{"formula": "Ca2AlTaO6", "sg": "I4/m", "xc": "DFT-r2SCAN", "computed band gap [eV]": 4.53}